{"formula": "(101) face of alpha-cristobalite SiO2 carrying 4.9 hydroxyls per square nanometre as single silanols", "case": "O atom (in C12H21O5Ti; bonded to O and C; one of 2 alike) of the adsorbed product of the step O-Ti(C5Me5)(OMe)2* + O3 → O-Ti(OMe)2(C5Me5O3)* (earlier: Ti(C5Me5)(OMe)3 binds at O-H and loses OMe as MeOH), adsorbed at an areal density of 0.61/nm²", "xc": "r2SCAN ΔSCF on r2SCAN+rVV10 geometries", "remark": "its lab check passed, but had no case like this; the product may have lower forms; less sure, as electrons probably drifted into a level that the hole pulls down", "O 1s core-level binding energy (CLBE, from the surface's pre-adsorption vacuum level, aligned to one measured peak) [eV]": 538.81, "O 1s relative binding energy (substrate line set to zero) [eV]": 0.84, "final-state term of ΔEB(O 1s) relative to the substrate peak [eV]": -0.74}
{"formula": "hydroxylated monoclinic HfO2(001), with 7.6 bridging OH per nm²", "case": "O atom (in C9H21O3Ti; bonded to C and Ti; one of 2 alike) of the adsorbed product of the step O-H* + Ti(OiPr)4 → O-Ti(OiPr)3* + iPrOH, coverage 0.95 per nm²", "xc": "HSE06 ΔSCF on r2SCAN+rVV10 geometries", "remark": "its lab check passed, but had no case like this; the product may have lower forms", "O 1s core-level binding energy (CLBE, from the surface's pre-adsorption vacuum level, aligned to one measured peak) [eV]": 535.88, "O 1s relative binding energy (substrate line set to zero) [eV]": 0.57}
{"formula": "pristine surface of amorphous Al2O3", "case": "O atom (in C2H3O2; bonded to C, and to Al of the surface) of reacted acetic acid (split into C2H3O2 (on Al) and H (on O)), adsorbed at an areal density of 0.90/nm²", "xc": "r2SCAN ΔSCF on r2SCAN+rVV10 geometries", "remark": "one small patch, and a learned potential made the glass; other products may be lower", "O 1s core-level binding energy (CLBE, from the surface's pre-adsorption vacuum level, aligned to one measured peak) [eV]": 538.05, "O 1s relative binding energy (substrate line set to zero) [eV]": 1.18, "O 1s XPS shift due to initial-state effects, measured from the substrate's own peak [eV]": 0.55, "final-state term of ΔEB(O 1s) relative to the substrate peak [eV]": 0.63}
{"formula": "fluorinated ZnO(10-10) (wurtzite) with F at 11.9 per nm²", "case": "O atom (bonded to C, and to 2 Zn of the surface) of intact adsorbed acetic acid, adsorbed at an areal density of 0.75/nm²", "xc": "PBEsol ΔSCF on r2SCAN+rVV10 geometries", "remark": "its lab check passed, but had no case like this; the surface is metastable, as it has a lower form", "O 1s core-level binding energy (CLBE, from the surface's pre-adsorption vacuum level, aligned to one measured peak) [eV]": 538.68, "O 1s relative binding energy (substrate line set to zero) [eV]": 1.49}
{"formula": "hydroxylated monoclinic ZrO2(-111), with 4.5 bridging OH per nm²", "case": "surface O atom (bonded to H and Zr, and to Hf of the adsorbate; 0.3 Å above the adsorbate-free surface's top heavy atom) beside intact adsorbed Hf(NEtMe)4, coverage 0.75 per nm²", "xc": "HSE06 ΔSCF on r2SCAN+rVV10 geometries", "remark": "its lab check passed, but had no case like this; at best metastable, as a reacted form is lower; a bond of the surface opens", "O 1s core-level binding energy (CLBE, from the surface's pre-adsorption vacuum level, aligned to one measured peak) [eV]": 536.18, "O 1s relative binding energy (substrate line set to zero) [eV]": 1.54}
{"formula": "clean (010) surface of β-Ga2O3", "case": "surface O atom (bonded to 2 Ga, and to Hf of the adsorbate; 0.1 Å below the adsorbate-free surface's top heavy atom; one of 2 alike) beside intact adsorbed Hf(NMe2)4, adsorbed at an areal density of 0.73/nm²", "xc": "r2SCAN ΔSCF on r2SCAN+rVV10 geometries", "remark": "its lab check passed, but had no case like this; the surface is metastable, as it has a lower form; partly dissociated, with a bond stretched by over 18%; a bond of the surface opens", "O 1s core-level binding energy (CLBE, from the surface's pre-adsorption vacuum level, aligned to one measured peak) [eV]": 536.32, "O 1s relative binding energy (substrate line set to zero) [eV]": -0.02, "O 1s XPS shift due to initial-state effects, measured from the substrate's own peak [eV]": 0.15, "final-state term of ΔEB(O 1s) relative to the substrate peak [eV]": -0.17}
{"formula": "clean rutile TiO2(110)", "case": "surface O atom (bonded to 2 Ti, and to Si of the adsorbate; 0.1 Å above the adsorbate-free surface's top heavy atom) beside the adsorbed product of the step SiH3(NiPr2) → SiH3* + NiPr2*, adsorbed at an areal density of 0.87/nm²", "xc": "r2SCAN ΔSCF on r2SCAN+rVV10 geometries", "remark": "its lab check passed, but had no case like this; the product may have lower forms", "O 1s core-level binding energy (CLBE, from the surface's pre-adsorption vacuum level, aligned to one measured peak) [eV]": 536.82, "O 1s relative binding energy (substrate line set to zero) [eV]": 0.76, "O 1s XPS shift due to initial-state effects, measured from the substrate's own peak [eV]": -0.10, "final-state term of ΔEB(O 1s) relative to the substrate peak [eV]": 0.86}
{"formula": "hydroxylated rutile SnO2(110) slab, 4.7 terminal OH and 4.7 μ-OH per nm²", "case": "surface O atom (bonded to Sn, and to Si of the adsorbate; accepting an H bond from O; level with the adsorbate-free surface's top heavy atom) beside the adsorbed product of the step O-H* + SiH3(NiPr2) → O-SiH3* + HNiPr2, adsorbed at an areal density of 0.78/nm²", "xc": "r2SCAN ΔSCF on r2SCAN+rVV10 geometries", "remark": "its lab check passed, but had no case like this; the product may have lower forms", "O 1s core-level binding energy (CLBE, from the surface's pre-adsorption vacuum level, aligned to one measured peak) [eV]": 536.10, "O 1s relative binding energy (substrate line set to zero) [eV]": 0.09, "O 1s XPS shift due to initial-state effects, measured from the substrate's own peak [eV]": -0.70, "final-state term of ΔEB(O 1s) relative to the substrate peak [eV]": 0.79}